Simulation summary

Cu at the Σ11 (332)[1-10] symmetric tilt grain boundary in bcc Mo, 1.07 solute atoms per nm² by DFT (PBEsol) (remark: the same calculation in r2SCAN missed its lab check) → segregation energy from its most stable site in bulk Mo (negative if bound) (most stable site) -0.96 eV